{"compound": "BaHf2N3", "space_group": "P-3m1", "method": "r2SCAN, for the best-conducting or the mean polarisation", "remark": "above a zero of ε1 at 1.82 eV that is too damped to count", "first plasmon energy Ep (best-conducting or mean polarisation) [eV]": 12.47}
{"compound": "wurtz-stannite Ag2CdGeS4", "method": "r2SCANh", "calculated band gap Eg [eV]": 1.74, "observed": "Ag2CdGeS4 (orthorhombic): band gap = 2.32 eV"}
{"compound": "Fe5TiO9", "space_group": "Cc, #9", "method": "r²SCAN", "cell volume per atom [Å3/atom]": 10.1}
{"compound": "Sc3Ru4Sn", "space_group": "P4/mmm, #123", "method": "r2SCAN, with independent particles", "film extinction coefficient at 365 nm": 2.58, "film RI at 365 nm": 3.52}